Q: What does PBEsol give for hexagonal NaLiS₂ (P-6m2, No. 187)?
A: The formation energy is -0.87 eV/atom.

Task: estimate the r2SCAN result for Cd4Se3Te (P3m1) (-3% uniaxial strain along [0001]).
Answer: volume 30.1 Å^3/atom